GeSiCSn in R3m by r²SCAN+rVV10 -> D(E) averaged from about 0.2 eV below to about 0.2 eV above EF 0.318 states/eV per atom, average Fermi velocity 8.898 10⁵ m/s
GaAl2PN4 in Pmm2, on the lattice of GaAl2BN4 by PBE+D3(BJ) -> D(E) averaged from about 0.2 eV below to about 0.2 eV above EF 0.217 states/eV per atom
ordered HgTe0.5S0.5 in R-3m by MS2 -> D(E) averaged from about 0.2 eV below to about 0.2 eV above EF 0.499 states/eV per atom, average Fermi velocity 5.861 10⁵ m/s
Au2PbP2 in Cmcm by vdW-DF-cx -> D(E) averaged from about 0.2 eV below to about 0.2 eV above EF 0.338 states/eV per atom
PdNiGe in P3m1 by BLYP -> D(E) averaged from about 0.2 eV below to about 0.2 eV above EF 0.526 states/eV per atom
Tl2OsCl3Br3 in Fmm2, +1.2% biaxial strain in the (001) plane by DFT (PBEsol) -> D(E) averaged from about 0.2 eV below to about 0.2 eV above EF 0.498 states/eV per atom, spin polarization around the Fermi energy -95.07 %, maximum local spin moment 1.249 μ_B, strain energy 0.451 meV atom⁻¹, average in-plane stress (σxx + σyy)/2 (tensile > 0) 0.292 GPa
CoCu in P-6m2, -1.6% uniaxial strain along [11-20] by DFT (PBE) -> D(E) averaged from about 0.2 eV below to about 0.2 eV above EF 0.976 states/eV per atom, average Fermi velocity 3.197 10⁵ m/s, spin polarization around the Fermi energy -64.86 %, maximum local spin moment 1.590 μ_B
TiMoN2 in P63/mmc, -1% biaxial strain in the (0001) plane by DFT (PBEsol) -> D(E) averaged from about 0.2 eV below to about 0.2 eV above EF 0.584 states/eV per atom
PtPd in I41/amd, +3.6% shear strain between [001] and [110] by DFT-LDA -> D(E) averaged from about 0.2 eV below to about 0.2 eV above EF 1.807 states/eV per atom, average Fermi velocity 2.952 10⁵ m/s, strain energy 4.920 meV atom⁻¹, τ 3.250 GPa
Zr2CoNiSi4 in Pm, -0.75% biaxial strain in the (001) plane by DFT-LDA -> D(E) averaged from about 0.2 eV below to about 0.2 eV above EF 0.346 states/eV per atom
ReSTe in R3m, at 2 GPa by DFT-LDA -> D(E) averaged from about 0.2 eV below to about 0.2 eV above EF 0.706 states/eV per atom, average Fermi velocity 3.442 10⁵ m/s
TiTa3NbC5 in R3m, -3% uniaxial strain along [0001] by WC -> D(E) averaged from about 0.2 eV below to about 0.2 eV above EF 0.284 states/eV per atom
Ni4FeRu3 in R-3m, at 5 GPa by DFT (PBE) -> D(E) averaged from about 0.2 eV below to about 0.2 eV above EF 1.445 states/eV per atom, spin polarization around the Fermi energy -12.88 %, maximum local spin moment 2.430 μ_B
D022 TaGa3 by PW91 -> D(E) averaged from about 0.2 eV below to about 0.2 eV above EF 0.218 states/eV per atom
HfC in P63/mmc, at 10 GPa by DFT (PBEsol) -> D(E) averaged from about 0.2 eV below to about 0.2 eV above EF 0.225 states/eV per atom
ZrMoN2 in P-6m2, -0.75% biaxial strain in the (0001) plane by DFT (PBE) -> D(E) averaged from about 0.2 eV below to about 0.2 eV above EF 0.247 states/eV per atom, strain energy 2.247 meV atom⁻¹, average in-plane stress (σxx + σyy)/2 (tensile > 0) -4.328 GPa